First-principles data

crystal	space group	case	theory	result
Hf3Fe	Pnma, #62	-	MS0	density of states N(E) averaged over approximately EF ± 0.4 eV 0.989 states/eV per atom; energy relative to the Cmcm phase 25.30 meV atom⁻¹
CdSnAsSb	Cc, #9	ε_[001] = -2%, uniaxial	PBEsol	calculated VBM–CBM gap 0.00 eV